Computed values

- MgYAu2 [Fm-3m]: TM mean density of states in a window of roughly ±0.2 eV centred on EF 0.536 states/eV per atom, mean Fermi speed 7.170 10⁵ m/s